Crystal	Symmetry	Functional	Computed band gap [eV]
sinoite (Si₂ON₂)	-	HSE06	6.7
Ca₃SiBr₂	Immm, no. 71	HSE06	0.7